Computed values

Compound; Space group; Method; Remark; Electron effective mass m* [m_0]
AlAg2BSe4; I-4; r2SCAN-L; -; 0.16
CsRb2NaF4 (cesium rubidium sodium fluoride); Imm2; r2SCAN+D3(BJ); -; 0.53
LaSb2O4Cl; P4/mmm; SCAN+rVV10; -; 0.29
MoRb2OBr5; I4mm; DFT (r2SCAN); doubtful; 1.66